Within r2SCAN+rVV10, BaYbMgAs2 (No. 36) is found to have a solar absorptance of an opaque sample of 71 %, a visible light transmission (VLT) through a 10 nm film of 55 %, a bandwidth of hyperbolic dispersion of 0.00 eV and an average interband ε₂ between 800 and 2500 nm of 4.9.
Ca2PdZn4Si3 (No. 115) was studied in r²SCAN, where its electronic density of states at the Fermi level N(E_F) equals 0.29 per eV per atom.
Y2Fe5Co12 (R-3m) was studied in r²SCAN, where its Y 4d PDOS per atom integrated over occupied states equals 2.3, its yttrium 4d band centre (filled states only, Fermi level at zero) equals -2.62 eV, its Fe 3d PDOS per atom integrated over occupied states equals 6.7, its iron 3d band centre (filled states only, Fermi level at zero) equals -2.95 eV, its Co 3d PDOS per atom integrated over occupied states equals 7.8 and its cobalt 3d band centre (filled states only, Fermi level at zero) equals -2.74 eV.
Within r²SCAN, LaInGe (Cmcm) is found to have an average interband ε₂ between 800 and 2500 nm of 36.